Computed values

Formula, Space group, Functional, Largest Pockels coefficient [pm/V], Largest n3r [pm/V], Largest n3r over the permittivity along the field [pm/V]
RbZn2(BO3)Cl2, R32, r²SCAN, 0.53, 1.98, 0.44
MgSb2F12, C2, r²SCAN and r²SCAN+rVV10, 0.15, 0.47, 0.11